Ni2CdZn2Se5 in #119
functional: DFT-r2SCAN
D(E) averaged from about 0.2 eV below to about 0.2 eV above EF: 0.553 states/eV per atom

Nb4W5 in I4/mmm, +3.6% uniaxial strain along [110]
functional: DFT-PBEsol
D(E) averaged from about 0.2 eV below to about 0.2 eV above EF: 0.563 states/eV per atom
E_strained − E_unstrained: 14.44 meV/atom
tension-positive uniaxial stress: 7.879 GPa